Simulation summary

At the HSE06 hybrid DFT level, Ba3LiZn2Cd3Ga6 (C2) (remark: doubtful: it includes the strain energy of another functional's geometry) shows a mixing enthalpy with respect to Imm2 BaZnCdGa2 and Imm2 BaLiCdGa2 of -0.532 meV per atom.